Computed values

[r2SCAN meta-GGA] YMg7Zn5 (space group Imm2): bandwidth of hyperbolic dispersion = 0.00 eV, avg. Im ε_inter for λ from 800 to 2500 nm = 61
[r2SCAN meta-GGA] CaLaGa2 (space group P4/mmm): bandwidth of hyperbolic dispersion = 0.00 eV, avg. Im ε_inter for λ from 800 to 2500 nm = 28
[r2SCAN meta-GGA] ScZr4Zn (space group P4/mmm): bandwidth of hyperbolic dispersion = 0.00 eV, avg. Im ε_inter for λ from 800 to 2500 nm = 38
[r2SCAN meta-GGA] Ti10PtSb5 (space group I422): bandwidth of hyperbolic dispersion = 0.00 eV, avg. Im ε_inter for λ from 800 to 2500 nm = 43
[r2SCAN+rVV10] Y6Ge2AsSe3 (space group C2/m): bandwidth of hyperbolic dispersion = 0.00 eV, avg. Im ε_inter for λ from 800 to 2500 nm = 4.2
[r2SCAN meta-GGA] PdPt2Au8 (space group C2/m): bandwidth of hyperbolic dispersion = 0.00 eV, avg. Im ε_inter for λ from 800 to 2500 nm = 32
[r2SCAN meta-GGA] CaPdPt2 (space group R-3m): bandwidth of hyperbolic dispersion = 0.00 eV, avg. Im ε_inter for λ from 800 to 2500 nm = 44
[r2SCAN meta-GGA] La2GaAl (space group P4/mmm): bandwidth of hyperbolic dispersion = 0.00 eV, avg. Im ε_inter for λ from 800 to 2500 nm = 37
[r2SCAN meta-GGA] Sc6MgAl5 (space group Cmmm): bandwidth of hyperbolic dispersion = 0.00 eV, avg. Im ε_inter for λ from 800 to 2500 nm = 19
[r2SCAN meta-GGA] Mg6CuGa (space group I4/mmm): bandwidth of hyperbolic dispersion = 0.00 eV, avg. Im ε_inter for λ from 800 to 2500 nm = 59
[r2SCAN meta-GGA] La5PdIn2 (space group Pbam): bandwidth of hyperbolic dispersion = 0.00 eV, avg. Im ε_inter for λ from 800 to 2500 nm = 43
[r2SCAN meta-GGA] MgZnSn2 (space group P4/mmm): bandwidth of hyperbolic dispersion = 0.00 eV, avg. Im ε_inter for λ from 800 to 2500 nm = 42